- Ba2Te3 (I41md), (110) surface, 4.7 Å film: optB88-vdW (remark: doubtful: it includes the strain energy of another functional's geometry) specific surface energy 0.41 J m-2